Computed values

Task: estimate the vdW-DF-C09 result for a (112̄0)-oriented surface of Ni₅Pd in P6̄m2, #187 (3.8 Å film).
Answer: vacuum work function 4.51 eV

Task: estimate the HSE06 hybrid DFT result for HgTe in C2, #5.
Answer: calculated bandgap 0.76 eV
In experiments on HgTe (phase not stated), the band gap is 0.0 eV (zero-gap material).

Task: estimate the DFT-LDA result for Se substituting for O (site 1 of 2) in SiO2 in Ibam (8.33% Se).
Answer: calculated largest gap near EF 3.686 eV and calculated occupied-unoccupied gap 3.686 eV
As measured, undoped SiO2 (amorphous, fused silica) has a band gap of 9.0 eV (298 K).

Task: estimate the DFT-LDA result for a (100)-oriented surface of SnSe₃ in P2₁/m, #11 (16.8 Å film).
Answer: valence band maximum below the vacuum level 4.80 eV

Task: estimate the PET-OMat-S (machine-learned potential) result for Sn₂Rh₂Ce in P4/nmm, #129.
Answer: atomic volume 21.7 A^3/atom

Q: What does r2SCAN-L give for a (001)-oriented surface of VB in Pnma, #62 (8.5 Å film)?
A: The calculated bandgap is 0.00 eV.
In experiments on bulk VB (Cmcm), the band gap is 0 eV (metallic, no gap).

Task: estimate the HSE06 hybrid DFT result for Zn substituting for In (site 2 of 2) in Ti4AuIn3 in P4/mmm (1 in 12).
Answer: DOS near EF (about ±0.4 eV) 0.630 states/eV per atom

Q: What does r2SCAN+D3(BJ)+SOC give for Zn₂SnRb₂Te₄ in C2/m, #12 (remark: doubtful)?
A: The hole effective mass (harmonic mean over directions) is 0.763 m₀.